[r2SCAN meta-GGA] GaScSiO₅ (No. 14): theoretical density = 3.76 g/cm^3, decomposition energy (negative if stable) = 48 meV/atom, cohesive energy of the solid = 6.19 eV atom⁻¹
[r2SCAN+rVV10] Al2Sn3N4 (P3m1): theoretical density = 5.08 g/cm^3, decomposition energy (negative if stable) = 63 meV/atom, cohesive energy of the solid = 4.81 eV atom⁻¹, total DOS at the Fermi energy = 0.16 per eV per atom
[r2SCAN meta-GGA] Sr2MgIrO6 (Fm-3m): theoretical density = 6.62 g/cm^3, decomposition energy (negative if stable) = -68 meV/atom, cohesive energy of the solid = 5.26 eV atom⁻¹
[r2SCAN meta-GGA] Sn₅AuGe (No. 156): theoretical density = 6.65 g/cm^3, decomposition energy (negative if stable) = 73 meV/atom, cohesive energy of the solid = 3.34 eV atom⁻¹, total DOS at the Fermi energy = 0.20 per eV per atom